DFT results

crystal  symmetry  theory  result
SrCaSc4O8  F-43m, #216  r²SCANh  calculated smallest direct gap 5.475 eV
Ga3Al2P3As2  R3m  r²SCAN  mean atomic volume 21.3 A^3/atom